DFT results

compound & space group & functional & small-sphere absorption in water over the 400–700 nm range [μm²/μm³] & small-sphere absorption in water over the 700–1350 nm range [μm²/μm³] \\
\hline
intermetallic CaGa$_4$ & I4/mmm, no. 139 & r2SCAN meta-GGA & 9.0 & 4.4 \\
intermetallic MgPd$_{14}$Ga & P4/mmm, no. 123 & r2SCAN meta-GGA & 17 & 3.4 \\
D022-TiGa3 & I4/mmm & r2SCAN meta-GGA & 7.4 & 4.5 \\
ZrCr$_2$CP & Cmcm, no. 63 & r2SCAN meta-GGA & 15 & 4.4 \\
intermetallic Zn$_5$Ga$_4$Al$_2$ & C2/m, no. 12 & r2SCAN meta-GGA & 4.7 & 1.4 \\
magnesium hafnium carbide (MgHf$_2$C) & R-3m, no. 166 & r2SCAN meta-GGA & 20 & 5.2 \\
intermetallic BaRh$_2$Ga$_3$ & Cmcm, no. 63 & r2SCAN meta-GGA & 23 & 5.7 \\
Pd$_7$InSb$_2$As$_2$ & I4/mmm, no. 139 & r2SCAN meta-GGA & 17 & 3.0 \\
Ag3In2Sn & Cmcm & r2SCAN meta-GGA & 11 & 2.7 \\
intermetallic IrCu$_3$ & P4/nmm, no. 129 & r2SCAN meta-GGA & 13 & 2.9 \\
Nb$_8$PdSi$_2$Sb$_4$ & I-42m, no. 121 & r2SCAN meta-GGA & 13 & 4.4 \\
intermetallic Ag$_6$Ga$_5$ & C2/m, no. 12 & r2SCAN meta-GGA & 8.8 & 2.0 \\
SrIrPdGaSn & P4/nmm, no. 129 & r2SCAN meta-GGA & 26 & 6.6 \\
Y5Rh4Pt & P4/mmm & r2SCAN meta-GGA & 25 & 6.0 \\
intermetallic HfTi$_2$Ni$_9$ & P4/mmm, no. 123 & r2SCAN meta-GGA & 7.4 & 1.6 \\
TaNb2Au & P4mm & r2SCAN meta-GGA & 13 & 4.0 \\